Calculated properties

## AlF3, recoiling F atom, α-AlF3 structure, bonded to 2 Al, 176-atom cell at 0 K, kicked along [0.7 0.3 -1 0.95], 28° from pointing at a bonded neighbour, on a line that passes 0.8 Å from the F atom 5.0 Å ahead, one trajectory after a recoil of 42.8 eV
r2SCAN molecular dynamics results
potential energy relative to the perfect crystal at 2.7 fs: 4.48 eV
potential energy relative to the perfect crystal at 4.35 fs: 13.12 eV
potential energy relative to the perfect crystal at 6.13 fs: 16.42 eV
potential energy relative to the perfect crystal at 9.05 fs: 15.77 eV
potential energy relative to the perfect crystal at 13.76 fs: 18.07 eV
potential energy relative to the perfect crystal at 20.8 fs: 17.40 eV

## Sb₂Te₃ (diantimony tritelluride), struck Te lattice atom, tetradymite structure, 3 bonded Sb neighbours, 140-atom simulation cell, 0 K, lattice from r2SCAN+rVV10, PKA velocity along [-0.48 1 -0.52 -0.01], misaligned 46° from the nearest bond direction, straight-line closest approach 0.2 Å to the Te atom 4.3 Å downstream, single MD trajectory after a 14.3 eV recoil
r2SCAN molecular dynamics results
potential energy relative to the perfect crystal at 7.62 fs: 0.24 eV
potential energy relative to the perfect crystal at 12.51 fs: 0.64 eV
potential energy relative to the perfect crystal at 17.49 fs: 1.26 eV
potential energy relative to the perfect crystal at 25.22 fs: 2.44 eV
potential energy relative to the perfect crystal at 36.23 fs: 3.58 eV
potential energy relative to the perfect crystal at 54.71 fs: 6.02 eV

## InGaZnO₄ (indium gallium zinc oxide), struck O lattice atom, layered Ga/Zn-ordered structure (b < a < c), 1 Ga + 3 In bonded neighbours, 182-atom box, T = 0 K, kick tilted about 3° from [1̄00], 28° off the nearest bond direction, miss distance 1.1 Å to the In atom 2.0 Å ahead, single 22.6 eV run
HSE06 on r2SCAN geometries results
remark: not checked against measurements; may be off, as a trajectory didn't conserve energy well; may depend on the k-points and the cell's size
max. PE over trajectory frames (perfect lattice taken as zero): 16.22 eV

## MoS₂ (moly disulfide), struck Mo lattice atom, 2H, bonded to 6 S, 150-atom periodic cell, 0 K, lattice optimised with r2SCAN+rVV10, four-index PKA direction [0.69 0.31 -1 -0.51], 31° from the closest bond, path 1.2 Å from the S atom lying 2.1 Å ahead, E_R = 22.6 eV (single run)
r2SCAN molecular dynamics results
potential energy relative to the perfect crystal at 67.83 fs: 16.03 eV
potential energy relative to the perfect crystal at 101.31 fs: 15.02 eV
potential energy relative to the perfect crystal at 152.15 fs: 17.33 eV
potential energy relative to the perfect crystal at 228.12 fs: 14.69 eV
potential energy relative to the perfect crystal at 339.46 fs: 14.97 eV
potential energy relative to the perfect crystal at 509.32 fs: 12.68 eV